We ran HSE06 on the point defect Mn_Al in 2H-AlN (charge 0, spin 2, about C3v symmetry, nucleus: Al with 4 N at 1.89 to 1.92 Å, 4.93 Å from the atom with the most spin) (remark: the isotropic part lacks core polarization) and found that its principal ²⁷Al hyperfine coupling of smallest magnitude is 0.08 MHz, its principal ²⁷Al hyperfine coupling of second-largest magnitude is 0.08 MHz and its largest-magnitude principal value of the ²⁷Al hyperfine tensor is 0.53 MHz.

When Ni on Al's site in α-Al2O3 (space group R-3c) (charge -2, spin 1/2, about C1 symmetry, nucleus: Al with 6 O at 1.81 to 2.07 Å, 2.76 Å from the atom with the most spin) is calculated with HSE06 (remark: the isotropic part lacks core polarization), the principal ²⁷Al hyperfine coupling of smallest magnitude is 0.13 MHz, the principal ²⁷Al hyperfine coupling of second-largest magnitude is -2.67 MHz and the largest-magnitude principal value of the ²⁷Al hyperfine tensor is -2.71 MHz.